Formula; Space group; Method; Calculated bandgap energy [eV]
Na3O6RuSr2; C2/m; hybrid DFT (HSE06); 3.05